At the r²SCAN level, Ru3RhCo3 (space group #160) (remark: doubtful) shows a ΔHf of 0.2 eV/atom.